Simulation summary

## N₅Ti₂V₂Zr in I4/mmm, tetragonal, (110) face, film 6.4 angstroms in thickness
PET-OMat-S (machine-learned potential) results
surface energy per unit area: 0.9 J/m2

## MgSe₄SiTl₂ in I4̄2m, tetragonal
PBEsol results
Debye temperature (elastic): 162.8 K